Task: estimate the DFT (PBEsol) result for the neutral B vacancy (3-fold site) in HfNb₂B₄ (Immm, no. 71) (35-atom cell, chemical potentials of the pure elements).
Answer: energy of formation 2.88 eV

Q: What does r2SCAN+rVV10 give for the (10-10) surface of LaNi2Ga (P63/mmc) (3.6 Å film)?
A: The calculated bandgap energy is 0.00 eV.

Q: What does r2SCAN+D3(BJ) give for Ge incorporated on the Ga sublattice in Pt₃GaO₈ (R3̄m, no. 166) (1 out of 4)?
A: The a-axis lattice constant is 6.137 Å, the lattice constant c is 12.89 Å, the average distance from the dopant site to its 6 nearest neighbors is 1.943 Å and the relative change in volume per atom is -0.073 %.

Task: estimate the DFT-LDA result for P incorporated on the N sublattice (next to 1 Y and 5 Zr) in YZr₂N₃ (I4/mmm, no. 139) (1 out of 15) (remark: doubtful: it includes the strain energy of another functional's geometry).
Answer: substitution energy 3.13 eV

Q: What does SCAN+rVV10 give for NbGa₅Se₉ (P1, no. 1) (dopants on nearby sites) (remark: doubtful: it includes the strain energy of another functional's geometry)?
A: The pair interaction energy (negative = attractive) is -0.673 eV.

Q: What does HSE06 hybrid DFT give for PdRh2Se4 (Fd-3m)?
A: The electronic density of states near the Fermi level (within about 0.4 eV) is 0.394 states/eV per atom.

Task: estimate the HSE06 hybrid DFT result for Ba₂SrIn₂As₃P (Cm, no. 8).
Answer: average As nearest-neighbor distance 2.633 Å and average P nearest-neighbor distance 2.656 Å

Task: estimate the DFT-LDA result for a (100)-oriented ZrTiCu surface (P4/nmm, no. 129) (slab thickness = 6.1 Å).
Answer: electronic density of states near the Fermi level (within about 0.2 eV) 1.449 states/eV per atom